Calculated properties

crystal	space group	system	experiment	functional	remark	result
SnSi2CGe2	P3m1, trigonal	-	-	rev-vdW-DF2	-	heat of formation 0.29 eV/atom
LiLaSn2O6	I-42m	-	-	GGA-PBE	-	m_e* 0.30 m0
Li2TaAsO6	R3, rhombohedral	(0001) plane strained biaxially by +2.4%	-	GLLB-SC	-	computed band gap 4.59 eV
TiHfCN	Cm, monoclinic	-	-	GGA-PBEsol	-	atomic volume 10.8 A^3/atom
ordered W0.5Mo0.5S2	-	freestanding sheet	-	GGA-PBE	-	conduction band minimum below the vacuum level 4.15 eV
antimony sulfide	-	freestanding sheet, uniaxially strained by +2.4% along a shortest lattice vector	-	GGA-PBE	-	computed band gap 0.57 eV
L10 FePd	P4/mmm	-	-	GGA-PBE	without LO-TO splitting	highest Γ-point phonon frequency 241 cm-1
Ge3Si7	R3m	+1.5% biaxial strain in the (0001) plane	-	PET-OMat-S (machine-learned potential)	-	elastic strain energy 5.515 meV atom⁻¹; average of the two in-plane principal stresses (tension taken as positive) 2.693 GPa
titanium dioxide	C222_1, orthorhombic	-	TiO2 (anatase, I41/amd): hole mass 0.8 m_e	GGA-PBEsol	doubtful	hole effective mass (harmonic mean over directions) 1.439 m0
MoSSe	-	sheet	-	GFN1-xTB (tight binding)	-	computed smallest direct gap 1.365 eV
LaB2	I4/mmm, tetragonal	-	-	PBE+D3(BJ)	-	atomic volume 18.6 A^3/atom
Pt4NiGe5	P3m1, trigonal	-	-	SevenNet-l3i5 (machine-learned potential)	-	C11 107.7 GPa; C12 100.3 GPa; C13 105.4 GPa; C33 227.8 GPa; C44 -21.77 GPa